Calculated properties

r2SCAN gives the $\mathrm{Ge_{Si}}$-$\mathrm{V_{Si}}$ complex in 4H-SiC (h-site Si next to h-site Si, N↑ − N↓ equivalent to 3 μB with defect charge -1 and 2 μB with defect charge -2, not the ground-state form but a metastable one at charge -2) (remark: the spin is unsure; the pair isn't bound at some charges; such values missed their lab check) a PL FWHM (0 K, hole capture, initial charge -2) of 0.36 eV.